DFT results

GGA-PBE predicts that YAl₂Si₂ in P3̄m1 has a DOS within ~0.4 eV of EF of 0.305 states/eV per atom.
DFT-LDA gives TiS in Cmcm (remark: doubtful: the average over energy may be far from the value at the Fermi level itself, and can even change the other way) a DOS within ~0.4 eV of EF of 0.561 states/eV per atom.